Computed values

VMoN2 in P63/mmc
functional: DFT-LDA
density of states N(E) averaged over approximately E_F ± 0.2 eV: 0.427 states/eV per atom

Zr6CN3 in R3, uniaxial strain ∥ [0001]: +2.25%
functional: MS2
density of states N(E) averaged over approximately E_F ± 0.2 eV: 0.618 states/eV per atom

Co2Ni2GeSi3 in Pm, -1.5% biaxial strain in the (001) plane, other dimensions held
functional: DFT (PBE)
density of states N(E) averaged over approximately E_F ± 0.2 eV: 0.368 states/eV per atom
energy difference ΔE with respect to the unstrained lattice: 7.659 meV/atom
average in-plane normal stress (+ tensile, − compressive): -6.610 GPa

Li3Al2 in R-3m, +3% (0001) biaxial strain
functional: SCAN
density of states N(E) averaged over approximately E_F ± 0.2 eV: 0.193 states/eV per atom

RuNi in R-3m, -1% (0001) biaxial strain
functional: DFT (PBE)
density of states N(E) averaged over approximately E_F ± 0.2 eV: 1.381 states/eV per atom
energy difference ΔE with respect to the unstrained lattice: 4.683 meV/atom
average in-plane normal stress (+ tensile, − compressive): -5.854 GPa

Au4AgIn2Sn in Pmm2, uniaxial [100] strain of -2.25%, laterally clamped
functional: DFT-LDA
density of states N(E) averaged over approximately E_F ± 0.2 eV: 0.319 states/eV per atom

Pd6GeSi2 in P-62m
functional: DFT (r2SCAN)
density of states N(E) averaged over approximately E_F ± 0.2 eV: 0.225 states/eV per atom

NiAs-type SnCu in P63/mmc
functional: DFT (r2SCAN)
density of states N(E) averaged over approximately E_F ± 0.2 eV: 0.299 states/eV per atom
mean Fermi velocity ⟨v_F⟩: 11.73 10⁵ m/s

WMo2GeSi5 in Cm
functional: LAK
density of states N(E) averaged over approximately E_F ± 0.2 eV: 0.066 states/eV per atom

ZrWN2 in P-3m1
functional: optB86b-vdW
density of states N(E) averaged over approximately E_F ± 0.2 eV: 0.293 states/eV per atom

simple cubic Bi in Pm-3m
functional: DFT (PBEsol)
density of states N(E) averaged over approximately E_F ± 0.2 eV: 0.536 states/eV per atom
mean Fermi velocity ⟨v_F⟩: 17.15 10⁵ m/s

LaRhGe3 in I4mm, +1.2% (110) biaxial strain
functional: AM05
density of states N(E) averaged over approximately E_F ± 0.2 eV: 0.329 states/eV per atom

C15 ZrV2 in Fd-3m
functional: DFT (r2SCAN)
density of states N(E) averaged over approximately E_F ± 0.2 eV: 2.033 states/eV per atom
elastic modulus C11: 147.7 GPa
elastic modulus C12: 142.6 GPa
elastic modulus C44: -8.89 GPa

Co2Pd2Fe in R3m
functional: DFT (PBEsol)
density of states N(E) averaged over approximately E_F ± 0.2 eV: 0.982 states/eV per atom
spin polarization near E_F: -60.20 %
highest spin magnetic moment among all atomic sites: 2.725 Bohr magnetons

ordered NiGe0.5Si0.5 in Pmn21
functional: DFT (PBEsol)
density of states N(E) averaged over approximately E_F ± 0.2 eV: 0.286 states/eV per atom

CoCu2Ni in Cmmm
functional: revPBE
density of states N(E) averaged over approximately E_F ± 0.2 eV: 1.220 states/eV per atom
mean Fermi velocity ⟨v_F⟩: 2.406 10⁵ m/s
spin polarization near E_F: -66.71 %
highest spin magnetic moment among all atomic sites: 1.715 Bohr magnetons

Li3Ag3PAs in P3m1
functional: DFT (r2SCAN)
density of states N(E) averaged over approximately E_F ± 0.2 eV: 0.025 states/eV per atom

Si2CGe in R3m
functional: DFT (r2SCAN)
density of states N(E) averaged over approximately E_F ± 0.2 eV: 0.208 states/eV per atom
mean Fermi velocity ⟨v_F⟩: 8.169 10⁵ m/s

Pb2InAsO6 in P4/mmm
functional: DFT (PBE)
density of states N(E) averaged over approximately E_F ± 0.2 eV: 0.043 states/eV per atom

Co3BN3 in P4/mmm
functional: DFT (r2SCAN)
remark: not the ground state
density of states N(E) averaged over approximately E_F ± 0.2 eV: 0.640 states/eV per atom
spin polarization near E_F: -68.55 %
highest spin magnetic moment among all atomic sites: 2.185 Bohr magnetons

Sr2N in R-3m, +0.5% uniaxial strain along [0001]
functional: DFT (PBE)
density of states N(E) averaged over approximately E_F ± 0.2 eV: 0.323 states/eV per atom
mean Fermi velocity ⟨v_F⟩: 4.636 10⁵ m/s
energy difference ΔE with respect to the unstrained lattice: 0.098 meV/atom
uniaxial normal stress (compression negative): 0.212 GPa

Li2Cd2NAs in R3m
functional: DFT (PBEsol)
density of states N(E) averaged over approximately E_F ± 0.2 eV: 0.103 states/eV per atom

CoCuPt in P63/mmc
functional: DFT (PBEsol)
density of states N(E) averaged over approximately E_F ± 0.2 eV: 1.241 states/eV per atom
spin polarization near E_F: -73.64 %
highest spin magnetic moment among all atomic sites: 1.874 Bohr magnetons

VN in P-6m2, on the lattice of NbN
functional: revPBE
remark: doubtful
density of states N(E) averaged over approximately E_F ± 0.2 eV: 0.207 states/eV per atom